Simulation summary

Hf3Zr2N4 [C2/m], C substituting for N (next to 5 Hf and 1 Zr), 12.5% C by DFT-PBEsol → density of states within about 0.4 eV of the Fermi level 0.377 states/eV per atom
Nb14 Pt1 V1 [P4/mmm], niobium-site molybdenum (site 1 of 5), 1 in 28 by DFT-r2SCAN → density of states within about 0.4 eV of the Fermi level 1.031 states/eV per atom
ordered In0.4Ga0.2Al0.4As [C2/m] by DFT-r2SCAN → density of states within about 0.4 eV of the Fermi level 0.426 states/eV per atom
Ga4Al2N3AsP2 [R3] by WC → density of states within about 0.4 eV of the Fermi level 0.083 states/eV per atom